DFT results

1. AlNbHf$_2$ (010) (No. 63), 4.9 Å thick film: PBEsol work function 3.49 eV
2. GaAgSTe (No. 9): r²SCAN volume 25.8 Å³/atom
3. Bi$_2$Se$_2$Te (100) (No. 71), 10.6 Å thick film: r²SCAN γ$_{surf}$ 0.42 J m⁻²
4. TiHf4NbC6 (P3m1), neutral C vacancy (site 4 of 6), 48-atom cell, from the pure elements: HSE06 (remark: doubtful: it includes the strain energy of another functional's geometry) E$_f$ 1.19 eV